Computed values

Ba2TiTaO6 [Fm-3m], neutral Ti vacancy, 40-atom cell
functional: rev-vdW-DF2
density of states within about 0.4 eV of the Fermi level: 0.007 states/eV per atom

Ni4Ag3In3 [P-3m1]
functional: r2SCAN+SOC
density of states within about 0.4 eV of the Fermi level: 0.555 states/eV per atom

tetragonal Sn3Mg4Ba2Sb [No. 115], neutral barium self-interstitial, 30-atom simulation cell
functional: BEEF-vdW
density of states within about 0.4 eV of the Fermi level: 0.227 states/eV per atom

tetragonal BiZr8 [No. 139]
functional: AM05
density of states within about 0.4 eV of the Fermi level: 1.198 states/eV per atom

NaInGe [F-43m]
functional: HISS
density of states within about 0.4 eV of the Fermi level: 0.038 states/eV per atom

monoclinic ZrHf6N7 [No. 12], neutral hydrogen at an interstitial site, 42-atom simulation cell
functional: r2SCAN
density of states within about 0.4 eV of the Fermi level: 0.290 states/eV per atom

SrPt2In2 [P-1]
functional: r2SCAN
density of states within about 0.4 eV of the Fermi level: 0.452 states/eV per atom

tetragonal ZnWNb6 [No. 139], gallium atom occupying a zinc lattice site, 1 out of 4
functional: PBEsol
density of states within about 0.4 eV of the Fermi level: 0.970 states/eV per atom